Simulation summary

formula, symmetry, system, method, remark, result
monoclinic ScLaO₃, P2₁/m, "(001) surface, film thickness 6.4 Å", DFT-LDA, -, electron affinity 2.16 eV
CuAl2-type Ta2Ni, I4/mcm, "Bi substituting for Ta, 1 in 16", r²SCAN, -, substitution energy 1.70 eV
orthorhombic CuAgCs₂O₄, Amm2, -, PBEsol+DMFT, -, largest lasting moment of a d shell in the paramagnet 0.020 μB; largest instantaneous moment of a d shell 0.827 μB
orthorhombic Sn₃Nb₁₀Ta₂As, Pmmm, -, r2SCAN+SOC, -, density of states within about 0.4 eV of the Fermi level 0.934 states/eV per atom
orthorhombic ordered EuZn₂Si₁.₅Ge₀.₅, Amm2, -, HSE, doubtful: it includes the strain energy of another functional's geometry, energy of mixing from EuZn2Si2 and EuZn2Ge2 in the I4/mmm structure 1.052 meV/atom
rhombohedral Al₃GaCo₃, R-3m, "lead on the gallium site (Pb_Ga), 1/4 substitution", r²SCAN, -, density of states within about 0.4 eV of the Fermi level 0.400 states/eV per atom; spin polarisation near the Fermi level 19.98 %; net spin moment of the cell 4.737 μB; largest spin moment on one atom 0.597 μB
hexagonal BeNaP, P6₃/mmc, "(11-20) surface, film thickness 5.5 Å", r²SCAN, -, ionization potential 4.75 eV
monoclinic B₆P₃AsSb₂, Cm, "neutral antisite phosphorus on the boron sublattice (P_B) (next to 4 P), vs. pure elements, 36 atoms/cell", r²SCAN, -, formation energy 2.79 eV
monoclinic SnCdAg₂S₄, Pm, "neutral silver interstitial (Agᵢ), vs. pure elements, 32 atoms/cell", PET-MAD-S 1.6 (machine-learned potential), -, formation energy 0.56 eV
cubic In₇Ni₃, Im-3m, "neutral indium-site vacancy (V_In) (7-fold site), 40 atoms/cell", r²SCAN, -, mean outward shift of the defect site's first shell of neighbours -0.173 Å; largest shift of a host atom 0.553 Å
tetragonal AlInSrS₄, P4/nbm, -, GGA-PBEsol, -, bulk modulus 37 GPa
Sr4PtAg, P4/mmm, "neutral Sr vacancy, 24-atom cell", HSEsol, -, density of states within about 0.4 eV of the Fermi level 0.425 states/eV per atom
monoclinic Al₅Ni₂Zr, C2/m, "hafnium on the zirconium site (Hf_Zr), 1/4 substitution", vdW-DF, doubtful, density of states within about 0.4 eV of the Fermi level 0.301 states/eV per atom
Sc2Ni2Se7, Fd-3m, -, mBEEF, -, density of states within about 0.4 eV of the Fermi level 0.360 states/eV per atom
Zn₃Au₂Sc₂, -, "(100) slab, roughly 9 angstroms thick, using the ordered phase's crystallographic axes, outermost gold atoms replaced by platinum", optPBE-vdW, -, work function 3.77 eV
monoclinic Al₂In₃NP₄, Cm, "(010) surface, film thickness 7.8 Å", DFT-LDA, -, electron affinity 4.27 eV
tetragonal Al₃Pd₂Co, P4/mmm, "(110) surface, film thickness 4.1 Å", GGA-PBEsol, -, density of states within about 0.2 eV of the Fermi level 0.642 states/eV per atom; spin polarisation near the Fermi level -24.84 %; largest spin moment on one atom 0.924 μB
tetragonal Ga₆IrBa, P4/mmm, "neutral gallium-site vacancy (V_Ga) (next to 5 Ga), vs. pure elements, 32 atoms/cell", GGA-PBEsol, -, formation energy 1.30 eV
trigonal ordered Sn₀.₆Ge₀.₄S₀.₄Se₁.₆, P-3m1, "phosphorus on the sulfur site (P_S), 1/6 substitution", PET-MAD-S 1.6 (machine-learned potential), doubtful: it includes the strain energy of another functional's geometry, substitution energy 2.71 eV
TiWCoRu5Al4, Pmm2, -, r²SCAN, -, formation energy -0.65 eV/atom
CaMnNiP2, I-4m2, "(100) surface, 3.8 Å film", GGA-PBEsol, -, magnetic moment 0.60 μB/atom
monoclinic ScSbS₃, P2₁/m, "2D sheet, 2-layer-thick film", EV93, -, electron effective mass 0.64 m_e
LaRuIn5, P4/mmm, "neutral Ru interstitial, 28-atom cell, from the pure elements", GGA-PBEsol, -, formation energy 1.07 eV
monoclinic Hg₆PbCdSe₈, Pm, -, SevenNet-0+D3(BJ) (machine-learned potential), -, highest zone-centre vibration of the computed cell 175.0 cm⁻¹; energy of mixing from CdHg3Se4 and PbHg3Se4 in the Pmn21 structure 1.621 meV/atom